Task: estimate the DFT (r2SCAN) result for P21/c ZrO₂ with 12.5% of the cations replaced by Sc, charge-balanced by O vacancies at 3.12% site concentration (+2% biaxial strain relative to the polar phase's (001) plane, lowest-energy orientation for this phase, one Zr₂₈Sc₄O₆₂ SQS cell) (remark: not checked against measurements; the polar phase is strongly distorted).
Answer: energy relative to the polar orthorhombic Pca2_1 film -75.8 meV per formula unit

Q: What does r2SCAN+rVV10 with HSE06 band edges give for As on Mg's site in MgZnSe2 [P-4m2] (an ordered alloy, in the growth that favours it most, with chemical potentials relative to the elements of 0 eV for As and -2.72 eV for Mg) (remark: an unsure finite-size correction; not checked against measurements)?
A: The defect formation energy at the valence band maximum (q = +3) is -0.39 eV.